Simulation summary

amorphous In-Zn oxide (In:Zn = 5:1), O atom (bonded to 3 In and 1 Zn; 2.72 Å from the defect) at interstitial H (charge -1; as H on metal; nearest metals In at 1.9 Å, In at 2.0 Å, Zn at 2.7 Å, In at 3.2 Å and In at 3.4 Å) by r2SCAN meta-GGA (remark: such values missed their lab check; a learned potential made the glass; usually not the lowest form at this charge) -> ¹⁷O quadrupolar coupling constant C_Q 1.76 MHz, asymmetry ηQ of the quadrupole coupling tensor 0.42
amorphous In-Zn-O with In:Zn = 1:1, O atom (bonded to 1 In and 3 Zn; 2.79 Å from the defect) at an O vacancy holding one H (charge +1; as H on metal; the missing O was bonded to 1 In and 2 Zn; nearest metals Zn at 1.8 Å, Zn at 1.9 Å, In at 2.4 Å, In at 3.4 Å and Zn at 3.5 Å) by LAK on r²SCAN geometries (remark: such values missed their lab check; a learned potential made the glass) -> ¹⁷O quadrupolar coupling constant C_Q 1.96 MHz
amorphous In-Ga-O with In:Ga = 1:2, O atom (bonded to 3 In; 3.49 Å from the defect) at interstitial H (charge -1; as H on metal; nearest metals In at 1.8 Å, In at 1.9 Å, Ga at 2.6 Å, Ga at 3.0 Å and Ga at 3.1 Å) by r2SCAN meta-GGA (remark: such values missed their lab check; a learned potential made the glass; usually not the lowest form at this charge; includes a lasting rearrangement of the glass) -> ¹⁷O quadrupolar coupling constant C_Q 2.84 MHz, asymmetry ηQ of the quadrupole coupling tensor 0.69
amorphous In-Ga-O with In:Ga = 1:5, O atom (bonded to 1 In and 2 Ga; 3.37 Å from the defect) at an O vacancy holding two H (charge 0; as two H on metals; the missing O was bonded to 3 Ga; nearest metals Ga at 2.0 Å, Ga at 2.1 Å, Ga at 2.5 Å, Ga at 3.4 Å and In at 3.5 Å) by LAK on r²SCAN geometries (remark: such values missed their lab check; a learned potential made the glass) -> ¹⁷O quadrupolar coupling constant C_Q 5.70 MHz
amorphous In-Ga-Zn oxide (In:Ga:Zn = 2:3:1), O atom (bonded to 1 In, 1 Ga and 2 Zn; 3.04 Å from the defect) at an O vacancy holding one H (charge -1; as H on metal; the missing O was bonded to 1 In, 1 Ga and 1 Zn; nearest metals In at 1.8 Å, Zn at 2.1 Å, Ga at 2.3 Å, In at 3.2 Å and In at 3.3 Å) by LAK on r²SCAN geometries (remark: such values missed their lab check; a learned potential made the glass; it may ionize in a larger cell; metals trap two of the electrons, and in HSE06 such forms are almost never as stable as charge +1; includes a lasting rearrangement of the glass) -> ¹⁷O quadrupolar coupling constant C_Q -2.43 MHz
amorphous phase of In-Ga-Zn-O with 1:4:1 cation stoichiometry, O atom (bonded to 2 In, 1 Ga and 1 Zn; 3.39 Å from the defect) at an O vacancy holding one H (charge +1; as H on metal; the missing O was bonded to 2 Ga; nearest metals Ga at 1.8 Å, Ga at 2.4 Å, Zn at 2.7 Å, Ga at 2.9 Å and Zn at 3.0 Å) by r2SCAN meta-GGA (remark: such values missed their lab check; a learned potential made the glass) -> ¹⁷O quadrupolar coupling constant C_Q -3.23 MHz, asymmetry ηQ of the quadrupole coupling tensor 0.74
amorphous Ga-Zn-O with Ga:Zn = 5:1, O atom (bonded to 2 Ga; to 3 Ga without the defect; 1.80 Å from the defect) at interstitial H (charge +1; as a hydroxyl; nearest metals Ga at 2.4 Å, Ga at 2.4 Å, Ga at 2.4 Å, Ga at 2.5 Å and Ga at 2.9 Å) by r2SCAN meta-GGA (remark: such values missed their lab check; a learned potential made the glass; the sign means little, as η is near 1) -> ¹⁷O quadrupolar coupling constant C_Q -3.84 MHz, asymmetry ηQ of the quadrupole coupling tensor 0.98
amorphous Ga-Zn-O with Ga:Zn = 2:1, O atom (bonded to 2 Ga and 1 Zn; 2.75 Å from the defect) (the lower in coupling of 2 such) at an O vacancy (charge 0; the missing O was bonded to 3 Ga; nearest metals Ga at 1.4 Å, Ga at 1.6 Å, Ga at 2.0 Å, Zn at 3.4 Å and Ga at 3.5 Å) by LAK on r²SCAN geometries (remark: such values missed their lab check; a learned potential made the glass) -> ¹⁷O quadrupolar coupling constant C_Q 4.53 MHz
amorphous In-Ga-O with In:Ga = 1:1, O atom (bonded to 2 In and 1 Ga at 1.80 to 2.24 Å), pristine, quenched model 7 by HSE06 on r²SCAN geometries (remark: such values missed their lab check; a learned potential made the glass) -> ¹⁷O quadrupolar coupling constant C_Q 4.96 MHz
amorphous In-Ga-O with In:Ga = 3:1, O atom (bonded to 4 In; 3.38 Å from the defect) at an O vacancy holding one H (charge -1; as H on metal; the missing O was bonded to 4 In; nearest metals In at 2.0 Å, In at 2.3 Å, In at 2.3 Å, In at 2.3 Å and In at 3.6 Å) by HSE06 on r²SCAN geometries (remark: such values missed their lab check; a learned potential made the glass; it may ionize in a larger cell; metals trap two of the electrons, and in HSE06 such forms are almost never as stable as charge +1) -> ¹⁷O quadrupolar coupling constant C_Q -1.60 MHz
amorphous In2O3, O atom (neighbours In at 2.06 Å (which has 4 O), In at 2.10 Å (5 O), In at 2.21 Å (6 O); 2.65 Å from the defect) at an O vacancy (charge +2; the missing O was bonded to 3 In; nearest metals In at 2.1 Å, In at 2.2 Å, In at 2.5 Å, In at 3.4 Å and In at 3.8 Å) by r2SCAN meta-GGA (remark: such values missed their lab check; a learned potential made the glass) -> ¹⁷O quadrupolar coupling constant C_Q 5.97 MHz, asymmetry ηQ of the quadrupole coupling tensor 0.29
amorphous In-Zn-O with In:Zn = 2:1, O atom (bonded to 2 In and 2 Zn at 1.89 to 2.28 Å), pristine, quenched model 3 by HSE06 on r²SCAN geometries (remark: such values missed their lab check; a learned potential made the glass) -> ¹⁷O quadrupolar coupling constant C_Q -3.49 MHz